Calculated properties

Q: What does r2SCAN meta-GGA give for Mg4AgSn (C2/c)?
A: The EFG tensor eigenvalue Vzz for Ag is -7.30 ×10²¹ V/m², the Ag-site field-gradient asymmetry parameter is 0.99, the EFG tensor eigenvalue Vzz for Sn is -9.25 ×10²¹ V/m² and the Sn-site field-gradient asymmetry parameter is 0.26.

Task: estimate the r2SCAN meta-GGA result for SrNiZnGe2 (I-4m2).
Answer: EFG tensor eigenvalue Vzz for Sr 0.48 ×10²¹ V/m², Sr-site field-gradient asymmetry parameter 0.00, magnitude of CQ(Sr) 3.56 MHz, highest nuclear quadrupole resonance frequency of strontium 0.594 MHz, EFG tensor eigenvalue Vzz for Ni 1.06 ×10²¹ V/m² and Ni-site field-gradient asymmetry parameter 0.00

Q: What does r2SCAN+rVV10 give for Mg(BF4)3 (P63/m)?
A: The EFG tensor eigenvalue Vzz for Mg is -1.23 ×10²¹ V/m², the Mg-site field-gradient asymmetry parameter is 0.00, the magnitude of CQ(Mg) is 5.91 MHz, the highest nuclear quadrupole resonance frequency of magnesium is 1.77 MHz, the EFG tensor eigenvalue Vzz for B is -0.44 ×10²¹ V/m² and the B-site field-gradient asymmetry parameter is 0.84.

Q: What does r2SCAN meta-GGA give for KCeP2S6 (P2_1/c)?
A: The EFG tensor eigenvalue Vzz for K is 0.74 ×10²¹ V/m², the K-site field-gradient asymmetry parameter is 0.31, the magnitude of CQ(K) is 1.08 MHz and the highest nuclear quadrupole resonance frequency of potassium is 0.547 MHz.

Q: What does r2SCAN meta-GGA give for NbNi5Zn2 (I4/mmm)?
A: The EFG tensor eigenvalue Vzz for Nb is -0.37 ×10²¹ V/m², the Nb-site field-gradient asymmetry parameter is 0.00, the magnitude of CQ(Nb) is 2.84 MHz, the highest nuclear quadrupole resonance frequency of niobium is 0.473 MHz, the EFG tensor eigenvalue Vzz for Zn is -1.98 ×10²¹ V/m² and the Zn-site field-gradient asymmetry parameter is 0.00.

Q: What does r2SCAN meta-GGA give for K3Lu(BO3)2 (Pnnm)?
A: The EFG tensor eigenvalue Vzz for Lu is 3.65 ×10²¹ V/m², the Lu-site field-gradient asymmetry parameter is 0.01, the magnitude of CQ(Lu) is 308 MHz, the highest nuclear quadrupole resonance frequency of lutetium is 66.1 MHz, the EFG tensor eigenvalue Vzz for B is 2.60 ×10²¹ V/m² and the B-site field-gradient asymmetry parameter is 0.01.

Task: estimate the r2SCAN+rVV10 result for Tl2SnTe3 (Pnma).
Answer: EFG tensor eigenvalue Vzz for Sn 6.04 ×10²¹ V/m² and Sn-site field-gradient asymmetry parameter 0.22

Q: What does r2SCAN meta-GGA give for CrMnSi2 (P21)?
A: The EFG tensor eigenvalue Vzz for Cr is 2.41 ×10²¹ V/m², the Cr-site field-gradient asymmetry parameter is 0.23, the magnitude of CQ(Cr) is 8.74 MHz, the highest nuclear quadrupole resonance frequency of chromium is 4.41 MHz, the EFG tensor eigenvalue Vzz for Mn is 2.40 ×10²¹ V/m² and the Mn-site field-gradient asymmetry parameter is 0.37.

Q: What does r2SCAN+rVV10 give for TlCl4 (C2/m)?
A: The EFG tensor eigenvalue Vzz for Tl is 1.64 ×10²¹ V/m² and the Tl-site field-gradient asymmetry parameter is 0.50.

Task: estimate the r2SCAN meta-GGA result for Sr2RuIrSi2 (P-4m2).
Answer: EFG tensor eigenvalue Vzz for Sr -3.06 ×10²¹ V/m², Sr-site field-gradient asymmetry parameter 0.03, magnitude of CQ(Sr) 22.6 MHz, highest nuclear quadrupole resonance frequency of strontium 3.76 MHz, EFG tensor eigenvalue Vzz for Ru 5.81 ×10²¹ V/m² and Ru-site field-gradient asymmetry parameter 0.00

Task: estimate the r2SCAN meta-GGA result for MgTiRhZn (P4mm).
Answer: EFG tensor eigenvalue Vzz for Mg -0.78 ×10²¹ V/m², Mg-site field-gradient asymmetry parameter 0.00, magnitude of CQ(Mg) 3.75 MHz, highest nuclear quadrupole resonance frequency of magnesium 1.13 MHz, EFG tensor eigenvalue Vzz for Ti 1.58 ×10²¹ V/m² and Ti-site field-gradient asymmetry parameter 0.00

Q: What does r2SCAN meta-GGA give for V2WMo2 (C2/m)?
A: The EFG tensor eigenvalue Vzz for W is -2.13 ×10²¹ V/m² and the W-site field-gradient asymmetry parameter is 0.90.

Task: estimate the r2SCAN+rVV10 result for KAgB2Br8 (R-3).
Answer: EFG tensor eigenvalue Vzz for B -0.149 ×10²¹ V/m², B-site field-gradient asymmetry parameter 0.00, magnitude of CQ(B) 0.147 MHz and highest nuclear quadrupole resonance frequency of boron 0.073 MHz

Task: estimate the r2SCAN meta-GGA result for Ba2RhPdIn4 (Amm2).
Answer: EFG tensor eigenvalue Vzz for Rh 8.07 ×10²¹ V/m², Rh-site field-gradient asymmetry parameter 0.20, EFG tensor eigenvalue Vzz for Pd 9.50 ×10²¹ V/m², Pd-site field-gradient asymmetry parameter 0.06, magnitude of CQ(Pd) 152 MHz and highest nuclear quadrupole resonance frequency of palladium 45.4 MHz

Task: estimate the r2SCAN+rVV10 result for SrAcGaS4 (P21/m).
Answer: EFG tensor eigenvalue Vzz for Sr -2.99 ×10²¹ V/m², Sr-site field-gradient asymmetry parameter 0.17, magnitude of CQ(Sr) 22.0 MHz, highest nuclear quadrupole resonance frequency of strontium 3.66 MHz, EFG tensor eigenvalue Vzz for Ga -1.93 ×10²¹ V/m² and Ga-site field-gradient asymmetry parameter 0.98

Q: What does r2SCAN+U give for NiFe2(PO4)2 (P2_1/c)?
A: The EFG tensor eigenvalue Vzz for P is 2.53 ×10²¹ V/m² and the P-site field-gradient asymmetry parameter is 0.06.